Calculated properties

With PBE, we obtain for Li6Ti2B6F5 (R-3m) a net magnetic moment μ of 0.0 Bohr magnetons per atom.